First-principles data

| Formula | Space group | System | Theory | Result |
|---|---|---|---|---|
| Ge2BiSbTe5 | P1, #1 | - | PET-MAD-S 1.6 (machine-learned potential) | volume 33.2 Å³/atom |
| Hf2ZrSe3Te3 | P3m1, #156 | +1% biaxial strain in the (0001) plane | r2SCAN+rVV10 | density of states within about 0.2 eV of the Fermi level 0.124 states/eV per atom |